Computed values

In<sub>2</sub>O<sub>3</sub> with an amorphous structure, O atom (bonded to 5 In; 2.77 Å from the defect) at interstitial H (charge -1; as H on metal; nearest metals In at 1.8 Å, In at 2.0 Å, In at 2.9 Å, In at 3.1 Å and In at 3.1 Å) | HSE06 on r2SCAN geometries (remark: such values missed their lab check; a learned potential made the glass; usually not the lowest form at this charge; includes a lasting rearrangement of the glass; the sign means little, as η is near 1) | ¹⁷O C_Q -1.20 MHz
amorphous Ga-Zn-O with Ga:Zn = 5:1, O atom (bonded to 2 Ga and 1 Zn at 1.82 to 1.95 Å) (the lower in coupling of 2 such), pristine, quenched model 8 | r2SCAN with semicore states (remark: such values missed their lab check; a learned potential made the glass) | ¹⁷O C_Q 5.26 MHz
amorphous In-Ga-Zn oxide (In:Ga:Zn = 2:1:1), O atom (bonded to 2 In, 1 Ga and 1 Zn at 1.97 to 2.23 Å), defect-free, quenched sample 8 | r2SCAN with semicore states (remark: such values missed their lab check; a learned potential made the glass) | ¹⁷O C_Q 1.65 MHz
amorphous In-Ga-Zn oxide (In:Ga:Zn = 2:1:3), O atom (bonded to 2 Ga and 1 Zn at 1.84 to 1.97 Å), defect-free, quenched sample 5 | LAK on r2SCAN geometries (remark: such values missed their lab check; a learned potential made the glass) | ¹⁷O C_Q 2.85 MHz
amorphous In-Ga-O with In:Ga = 3:1, O atom (bonded to 4 In at 2.15 to 2.21 Å), pristine, quenched model 5 | r2SCAN with semicore states (remark: such values missed their lab check; a learned potential made the glass) | ¹⁷O C_Q -1.69 MHz
a-InGaZnO (In:Ga:Zn = 5:1:3), O atom (bonded to 1 In and 3 Zn; 2.95 Å from the defect) at an O vacancy holding two H (charge +2; as one H on metal and a hydroxyl; the missing O was bonded to 2 In, 1 Ga and 1 Zn; nearest metals In at 2.2 Å, Zn at 2.2 Å, In at 2.3 Å, Ga at 2.3 Å and In at 3.4 Å) | DFT-r2SCAN (remark: such values missed their lab check; a learned potential made the glass) | ¹⁷O C_Q 1.48 MHz | EFG asymmetry parameter η 0.85
a-InGaZnO (In:Ga:Zn = 1:3:6), O atom (neighbours Zn at 1.90 Å (which has 3 O), Zn at 1.95 Å (4 O), Zn at 1.98 Å (4 O), Zn at 2.04 Å (4 O); 2.84 Å from the defect) at interstitial H (charge -1; as H on metal; nearest metals Zn at 1.6 Å, Zn at 1.7 Å, Zn at 2.8 Å, Zn at 2.8 Å and Ga at 2.9 Å) | HSE06 on r2SCAN geometries (remark: such values missed their lab check; a learned potential made the glass; usually not the lowest form at this charge; includes a lasting rearrangement of the glass; the sign means little, as η is near 1) | ¹⁷O C_Q -1.29 MHz | EFG asymmetry parameter η 0.94
amorphous Ga-Zn oxide (Ga:Zn = 1:2), O atom (neighbours Ga at 1.81 Å (which has 4 O), Ga at 1.82 Å (4 O), Zn at 2.01 Å (4 O); 3.4 Å from the defect) at an O vacancy holding one H (charge +1; as H on metal; the missing O was bonded to 1 Ga and 3 Zn; nearest metals Zn at 1.8 Å, Zn at 1.9 Å, Zn at 2.8 Å, Ga at 3.0 Å and Zn at 3.2 Å) | HSE06 on r2SCAN geometries (remark: such values missed their lab check; a learned potential made the glass; includes a lasting rearrangement of the glass) | ¹⁷O C_Q 4.83 MHz | EFG asymmetry parameter η 0.80
amorphous In-Ga oxide (In:Ga = 1:1), O atom (bonded to 3 In; 2.45 Å from the defect) at an O vacancy (charge +2; the missing O was bonded to 3 In and 1 Ga; nearest metals In at 2.4 Å, In at 2.4 Å, Ga at 2.5 Å, In at 2.6 Å and Ga at 3.1 Å) | DFT-r2SCAN (remark: such values missed their lab check; a learned potential made the glass; includes a lasting rearrangement of the glass) | ¹⁷O C_Q 4.07 MHz | EFG asymmetry parameter η 0.43
amorphous Ga-Zn-O with Ga:Zn = 1:1, O atom (bonded to 3 Ga at 1.88 to 1.97 Å), pristine, quenched model 5 | r2SCAN with semicore states (remark: such values missed their lab check; a learned potential made the glass) | ¹⁷O C_Q 5.88 MHz
amorphous In-Zn-O with In:Zn = 2:1, O atom (bonded to 3 In; 3.53 Å from the defect) at interstitial H (charge -1; as a hydroxyl; nearest metals In at 2.4 Å, In at 2.7 Å, In at 2.7 Å, In at 3.3 Å and In at 3.4 Å) | HSE06 on r2SCAN geometries (remark: such values missed their lab check; a learned potential made the glass; it may ionize in a larger cell; metals trap two of the electrons, and in HSE06 such forms are almost never as stable as charge +1) | ¹⁷O C_Q 4.33 MHz
amorphous In-Ga-Zn oxide (In:Ga:Zn = 5:1:6), O atom (bonded to 1 Ga and 3 Zn; 3.34 Å from the defect) at an O vacancy with one H 2.7 Å away (charge -1; as H on metal; the missing O was bonded to 1 In, 1 Ga and 1 Zn; the metals nearest to the vacant site are Ga at 1.6 Å, Zn at 1.7 Å, In at 2.3 Å, Zn at 3.2 Å and Zn at 3.7 Å) | LAK on r2SCAN geometries (remark: such values missed their lab check; a learned potential made the glass; it may ionize in a larger cell; metals trap two of the electrons, and in HSE06 such forms are almost never as stable as charge +1) | ¹⁷O C_Q -2.72 MHz
a-InGaZnO (In:Ga:Zn = 3:2:1), O atom (bonded to 3 Ga; 2.99 Å from the defect) at an O vacancy holding one H (charge -1; as H on metal; the missing O was bonded to 2 In and 1 Ga; nearest metals Ga at 1.7 Å, In at 1.8 Å, In at 2.2 Å, Ga at 3.1 Å and Ga at 3.4 Å) | HSE06 on r2SCAN geometries (remark: such values missed their lab check; a learned potential made the glass; it may ionize in a larger cell; metals trap two of the electrons, and in HSE06 such forms are almost never as stable as charge +1) | ¹⁷O C_Q 5.16 MHz
amorphous In-Ga-O with In:Ga = 2:1, O atom (bonded to 4 In at 2.06 to 2.36 Å), pristine, quenched model 3 | r2SCAN with semicore states (remark: such values missed their lab check; a learned potential made the glass) | ¹⁷O C_Q 2.60 MHz
amorphous Ga-Zn-O with Ga:Zn = 2:1, O atom (bonded to 1 Ga and 2 Zn; 3.13 Å from the defect) at an O vacancy (charge 0; the missing O was bonded to 2 Ga and 1 Zn; nearest metals Ga at 1.5 Å, Ga at 1.6 Å, Zn at 1.6 Å, Zn at 3.7 Å and Ga at 3.8 Å) | DFT-r2SCAN (remark: such values missed their lab check; a learned potential made the glass; the sign means little, as η is near 1) | ¹⁷O C_Q -5.16 MHz | EFG asymmetry parameter η 0.94
amorphous Ga-Zn oxide (Ga:Zn = 1:5), O atom (bonded to 1 Ga and 2 Zn; to 1 Ga and 3 Zn without the defect; 3.01 Å from the defect) at an O vacancy (charge +2; the missing O was bonded to 2 Ga and 1 Zn; nearest metals Zn at 2.3 Å, Ga at 2.9 Å, Ga at 2.9 Å, Zn at 3.0 Å and Zn at 3.2 Å) | HSE06 on r2SCAN geometries (remark: such values missed their lab check; a learned potential made the glass; includes a lasting rearrangement of the glass) | ¹⁷O C_Q 4.32 MHz
Ga<sub>2</sub>O<sub>3</sub> with an amorphous structure, O atom (bonded to 3 Ga at 1.82 to 1.98 Å), pristine, quenched model 8 | LAK on r2SCAN geometries (remark: such values missed their lab check; a learned potential made the glass) | ¹⁷O C_Q 5.46 MHz
a-InGaZnO (In:Ga:Zn = 10:1:1), O atom (bonded to 3 In; 3.04 Å from the defect) at interstitial H (charge -1; as H on metal; nearest metals In at 1.8 Å, Zn at 2.7 Å, In at 2.9 Å, In at 3.3 Å and Ga at 3.3 Å) | HSE06 on r2SCAN geometries (remark: such values missed their lab check; a learned potential made the glass; the structure isn't a minimum in HSE06; usually not the lowest form at this charge) | ¹⁷O C_Q 5.22 MHz
a-InGaZnO (In:Ga:Zn = 1:1:4), O atom (bonded to 4 Zn at 1.93 to 2.10 Å), pristine, quenched model 5 | r2SCAN with semicore states (remark: such values missed their lab check; a learned potential made the glass) | ¹⁷O C_Q 2.57 MHz
a-InGaZnO (In:Ga:Zn = 2:3:1), O atom (bonded to 1 In and 2 Ga at 1.88 to 2.21 Å), pristine, quenched model 6 | LAK on r2SCAN geometries (remark: such values missed their lab check; a learned potential made the glass) | ¹⁷O C_Q 4.23 MHz
amorphous In-Zn-O with In:Zn = 1:5, O atom (neighbours Zn at 1.90 Å (which has 4 O), Zn at 1.95 Å (4 O), In at 2.06 Å (5 O); 2.81 Å from the defect) at an O vacancy holding two H (charge 0; as two H on metals; the missing O was bonded to 4 Zn; nearest metals Zn at 1.9 Å, Zn at 1.9 Å, Zn at 2.3 Å, Zn at 2.4 Å and Zn at 3.1 Å) | LAK on r2SCAN geometries (remark: such values missed their lab check; a learned potential made the glass) | ¹⁷O C_Q 2.09 MHz | EFG asymmetry parameter η 0.79
amorphous In-Zn-O with In:Zn = 1:2, O atom (bonded to 2 In and 2 Zn at 2.07 to 2.24 Å), pristine, quenched model 3 | LAK on r2SCAN geometries (remark: such values missed their lab check; a learned potential made the glass) | ¹⁷O C_Q -1.66 MHz
amorphous In-Zn-O with In:Zn = 5:1, O atom (bonded to 3 In and 1 Zn; to 2 In and 1 Zn without the defect; 2.93 Å from the defect) at interstitial H (charge -1; as a hydroxyl; nearest metals Zn at 2.4 Å, In at 2.6 Å, In at 2.9 Å, In at 3.0 Å and In at 3.0 Å) | LAK on r2SCAN geometries (remark: such values missed their lab check; a learned potential made the glass; the structure isn't a minimum in HSE06; it may ionize in a larger cell; metals trap two of the electrons, and in HSE06 such forms are almost never as stable as charge +1; includes a lasting rearrangement of the glass) | ¹⁷O C_Q 1.72 MHz
amorphous In-Ga-Zn oxide (In:Ga:Zn = 1:4:1), O atom (bonded to 1 In, 1 Ga and 1 Zn; 2.86 Å from the defect) at an O vacancy holding one H (charge +1; as H on metal; the missing O was bonded to 1 In and 2 Ga; nearest metals Ga at 2.0 Å, In at 2.1 Å, Ga at 2.2 Å, Ga at 3.1 Å and In at 3.6 Å) | LAK on r2SCAN geometries (remark: such values missed their lab check; a learned potential made the glass) | ¹⁷O C_Q 4.69 MHz
amorphous In-Zn-O with In:Zn = 1:1, O atom (bonded to 2 In and 2 Zn; 3.36 Å from the defect) at interstitial H (charge -1; as a hydroxyl; nearest metals In at 2.2 Å, Zn at 2.3 Å, Zn at 2.3 Å, Zn at 2.5 Å and Zn at 2.8 Å) | LAK on r2SCAN geometries (remark: such values missed their lab check; a learned potential made the glass; it may ionize in a larger cell; metals trap two of the electrons, and in HSE06 such forms are almost never as stable as charge +1) | ¹⁷O C_Q 4.20 MHz
amorphous InGaZnO4 (cooled at 3 K/ps), O atom (bonded to 1 In, 1 Ga and 1 Zn; to 1 In, 1 Ga and 2 Zn without the defect; 1.95 Å from the defect) at interstitial H (charge +1; as a hydroxyl; nearest metals Ga at 2.4 Å, Zn at 2.5 Å, In at 2.9 Å, Zn at 3.0 Å and Ga at 3.3 Å) | DFT-r2SCAN (remark: such values missed their lab check; a learned potential made the glass; the sign means little, as η is near 1) | ¹⁷O C_Q 2.80 MHz | EFG asymmetry parameter η 0.92
amorphous In-Ga-Zn oxide (In:Ga:Zn = 3:1:1), O atom (bonded to 1 In and 2 Ga; 2.46 Å from the defect) at interstitial H (charge -1; as H on metal; nearest metals In at 1.7 Å, Ga at 2.4 Å, Ga at 2.9 Å, In at 2.9 Å and In at 3.2 Å) | LAK on r2SCAN geometries (remark: such values missed their lab check; a learned potential made the glass; usually not the lowest form at this charge) | ¹⁷O C_Q 5.35 MHz
amorphous In-Ga-O with In:Ga = 1:2, O atom (bonded to 3 Ga; to 1 In and 2 Ga without the defect; 2.60 Å from the defect) at an O vacancy with two H 3.5 and 4.1 Å away (charge 0; as two H on metals; the missing O was bonded to 1 In and 2 Ga; the metals nearest to the vacant site are Ga at 2.0 Å, In at 2.0 Å, Ga at 2.3 Å, In at 3.0 Å and In at 3.5 Å) | DFT-r2SCAN (remark: such values missed their lab check; a learned potential made the glass) | ¹⁷O C_Q 4.40 MHz | EFG asymmetry parameter η 0.61
amorphous In-Zn oxide (In:Zn = 1:3), O atom (bonded to 2 In and 2 Zn; 2.75 Å from the defect) at an O vacancy with one H 3.7 Å away (charge -1; as H on metal; the missing O was bonded to 4 Zn; the metals nearest to the vacant site are Zn at 1.3 Å, Zn at 1.7 Å, Zn at 1.7 Å, Zn at 2.8 Å and In at 3.3 Å) | LAK on r2SCAN geometries (remark: such values missed their lab check; a learned potential made the glass; it may ionize in a larger cell; metals trap two of the electrons, and in HSE06 such forms are almost never as stable as charge +1; includes a lasting rearrangement of the glass) | ¹⁷O C_Q -1.73 MHz
amorphous In-Ga-O with In:Ga = 1:5, O atom (of a hydroxyl; neighbours Ga at 1.91 Å (which has 6 O), Ga at 2.13 Å (4 O), Ga at 2.18 Å (5 O); H at 0.978 Å; 0.98 Å from the defect) at interstitial H (charge -1; as a hydroxyl; nearest metals Ga at 2.2 Å, Ga at 2.3 Å, Ga at 2.3 Å, Ga at 2.6 Å and Ga at 2.7 Å) | HSE06 on r2SCAN geometries (remark: such values missed their lab check; a learned potential made the glass; metals trap two of the electrons, and in HSE06 such forms are almost never as stable as charge +1; includes a lasting rearrangement of the glass; the sign means little, as η is near 1) | ¹⁷O C_Q -4.59 MHz | EFG asymmetry parameter η 0.91
a-InGaZnO (In:Ga:Zn = 3:1:2), O atom (neighbours Zn at 1.95 Å (which has 4 O), In at 2.01 Å (6 O), In at 2.06 Å (6 O); 2.41 Å from the defect) at an O vacancy with one H 3.6 Å away (charge -1; as H on metal; the missing O was bonded to 3 In and 1 Ga; the metals nearest to the vacant site are Zn at 1.5 Å, Ga at 1.6 Å, In at 2.5 Å, Zn at 2.8 Å and Zn at 3.5 Å) | LAK on r2SCAN geometries (remark: such values missed their lab check; a learned potential made the glass; it may ionize in a larger cell; metals trap two of the electrons, and in HSE06 such forms are almost never as stable as charge +1) | ¹⁷O C_Q 3.65 MHz | EFG asymmetry parameter η 0.80
a-InGaZnO (In:Ga:Zn = 4:1:1), O atom (bonded to 4 In; 1.81 Å from the defect) at an O vacancy with one H 3.7 Å away (charge -1; as H on metal; the missing O was bonded to 4 In; the metals nearest to the vacant site are Ga at 1.7 Å, In at 1.7 Å, In at 1.8 Å, In at 3.2 Å and Zn at 3.6 Å) | LAK on r2SCAN geometries (remark: such values missed their lab check; a learned potential made the glass; it may ionize in a larger cell; metals trap two of the electrons, and in HSE06 such forms are almost never as stable as charge +1) | ¹⁷O C_Q -2.80 MHz